Simulation summary

The (010) surface of Y5SiSe5 (C2/m) (8.5 Å film) was studied in r2SCAN meta-GGA, where its work function equals 3.24 eV.